Simulation summary

| formula | case | theory | remark | ¹⁷O quadrupolar coupling constant C_Q [MHz] |
|---|---|---|---|---|
| low-density non-crystalline InGaZnO4 (mass density 5.24 g/cm³) | O atom (bonded to 3 In and 1 Ga at 1.97 to 2.20 Å), defect-free, quenched sample 1 | r²SCAN with semicore states | such values missed their lab check; a learned potential made the glass | -3.14 |